DFT results

## PtTi4N3 [P63/mmc]
r2SCAN results
bulk modulus B_0: 254 GPa

## BaNi2SiO6 [P2/c]
r2SCAN+U results
volume per atom: 13 Å³ per atom

## BaFeNiP2 [I-4m2]
r2SCAN results
magnetic moment: 0.0 μB per atom

## Ba3YInSb4 [Pnma]
r2SCAN results
volume per atom: 38 Å³ per atom

## SrCu2F6 [C2/c]
r2SCAN results
calculated E_gap: 2.1 eV

## Nb2V4O9 [Cc]
HSE06 results
calculated smallest direct band-gap energy E_g,dir: 1.03 eV

## wurtzite-stannite Cu2CdGeS4, light: lamp, lifetime: 1, gap: HSE06, bands: semilocal
AMSET (on r2SCAN's bands) results
electron mobility in the cell: 506.0 cm²/(V s)
hole drift mobility in the PV cell: 31.5 cm²/(V s)

## Sc6HfN6 [R-3]
r2SCAN results
theoretical density: 5.50 g/cc
E_coh: 6.59 eV per atom
DOS at the Fermi level: 0.202 per eV per atom

## RaSnWO6 [Pnma]
r2SCAN results
volume per atom: 17 Å³ per atom

## CaFe2S4 [P-3m1]
r2SCAN+rVV10 results
theoretical density: 3.04 g/cc
E_coh: 4.42 eV per atom

## CuCoO3 [P-1]
r2SCAN+U+rVV10 results
shear modulus: 85 GPa
tensile modulus: 224 GPa

## Ga2O2(SeO3) [P-1]
r2SCAN+rVV10 results
formation energy: -1.6 eV per atom